compound & space group & method & remark & magnetic moment [μB per atom] \\
\hline
NiV3S6 & P-1 & r2SCAN meta-GGA & - & 0.30 \\
LuMgCo$_2$B$_8$ & #38 & r2SCAN meta-GGA & the magnetic order is undecided & 0.07 \\
KMo$_3$O$_9$ & #12 & r2SCAN+U & - & 0.00 \\
KBa$_4$Nb$_3$S$_{12}$ & #173 & r2SCAN meta-GGA & - & 0.00 \\
KGaI2Br2 & Cc & r2SCAN+rVV10 & - & 0.00 \\
BaAu$_2$H & #44 & r2SCAN meta-GGA & - & 0.00 \\
Li$_2$IrAu & #44 & r2SCAN meta-GGA & - & 0.11 \\
ZnGaO(AsO$_4$) & #15 & r2SCAN meta-GGA & - & 0.00 \\
V$_3$CoSi$_4$ & #146 & DFT (PBEsol) & - & 0.00 \\
Na$_5$PdSb$_2$ & #166 & r2SCAN meta-GGA & - & 0.00 \\
NaAu4InGa3 & C2 & r2SCAN meta-GGA & - & 0.00 \\
BaP$_2$O$_5$F$_2$ & #5 & r2SCAN meta-GGA & - & 0.00 \\